First-principles data

Compound; Symmetry; System; Theory; Remark; Result
sodium lanthanum tin oxide (NaLaSn2O6); No. 25; -; LAK; doubtful; reciprocal of the direction-averaged inverse hole effective mass 2.422 m0
barium lithium selenide (BaLi2Se2); No. 139; -; PET-OMat-S (machine-learned potential); -; "C44 16.25 GPa; ν_VRH 0.264; longitudinal wave speed c_L in a polycrystal 3.855 km/s; aggregate shear-wave velocity V_S 2.183 km/s; Debye temperature (elastic) 252.5 K"
barium calcium titanium oxide (BaCaTi2O6); No. 123; +3% isotropic strain within the (001) plane; GGA-PBEsol; doubtful; E_strain 22.79 meV atom⁻¹
strontium hafnium zirconium oxide (Sr2HfZrO6); No. 127; -; vdW-DF-cx; -; theoretical band gap 3.81 eV